Calculated properties

1. Cu3Au-type Pt₃In, indium-site bismuth (BiIn), sublattice concentration 1/8: optB88-vdW (remark: doubtful: it includes the strain energy of another functional's geometry) energy of substitution 1.01 eV
2. rhombohedral Zr₃Pd₄ [R3̄], palladium-site platinum (PtPd) (site 2 of 3), sublattice concentration 1/16: r2SCAN cell length a 12.56 Å, unit cell dimension c 5.552 Å, avg. dopant–NN distance (8 neighbors) 2.871 Å, lattice volume change on a per-atom basis 0.011 %
3. trigonal Sn₅Ge₇ [P3m1]: r2SCAN cell length a 4.266 Å, unit cell dimension c 21.22 Å
4. Co₂PtAl₃, (110) film, slab thickness of about 8 Å, indexed in the ordered cell, Al atoms nearest the surface replaced with Ga: r2SCAN mean density of states in a window of roughly ±0.2 eV centred on EF 0.409 states/eV per atom, spin polarisation in the vicinity of the Fermi level -29.34 %, highest spin moment of any atom 1.222 μB
5. orthorhombic LaPdSn₂(100) [Cmcm], 6.7 Å thick: HSE06 mean density of states in a window of roughly ±0.2 eV centred on EF 0.626 states/eV per atom
6. monoclinic CuI₂Cl [P2₁/m]: SevenNet-l3i5 (machine-learned potential) bulk modulus K 13 GPa
7. orthorhombic MgBeC₂N₄ [C222]: PBEsol density 2.035 g/cm³, ⟨dNN⟩ 1.398 Å, Be–neighbour distance averaged over the 4 closest atoms 1.732 Å, Mg–neighbour distance averaged over the 4 closest atoms 2.070 Å
8. cubic TiNbCo₆ [Fm3̄m]: PBEsol+DMFT largest local d moment surviving at long times in the paramagnet 0.271 μB, maximum instantaneous local moment of a d shell 1.731 μB
9. Nb3Ir4Zn [P4/mmm], Rh substituting for Ir (next to 4 Ir and 8 Nb), 1 in 16: SevenNet-0 (machine-learned potential) energy of substitution 0.20 eV
10. tetragonal Ti₂NbSb [P4/mmm]: HSE06 (remark: doubtful: it includes the strain energy of another functional's geometry) enthalpy of formation -0.42 eV atom⁻¹
11. monoclinic Lu₄S₅O₃ [Cm]: MACE-MPA-0+D3(BJ) (machine-learned potential) Debye temperature (elastic) 249.5 K
12. orthorhombic SrPd₂Al(010) [Pmmn], 10.3 Å thick: r2SCAN surface energy per unit area 1.15 J m⁻²
13. monoclinic HfZr₂PdNiCuAl₃ [Pm]: PBEsol enthalpy of formation -0.63 eV atom⁻¹
14. monoclinic SrLa₅Au₆ [C2/m], gold-site silver (AgAu) (next to 6 Au, 6 La and 2 Sr), sublattice concentration 1/18: r2SCAN mean density of states in a window of roughly ±0.4 eV centred on EF 0.765 states/eV per atom
15. tetragonal Nb₃WMo₄ [P4/mmm]: r²SCAN+SOC (remark: doubtful: it includes the strain energy of another functional's geometry) enthalpy of formation -0.11 eV atom⁻¹
16. rhombohedral SrReF₆ [R3̄], rhenium-site niobium (NbRe), sublattice concentration 1/4: PET-OMat-S+D3(BJ) (machine-learned potential) (remark: doubtful: it relaxed to a cell whose proportions differ from the given one's by over 8%) energy of substitution -4.31 eV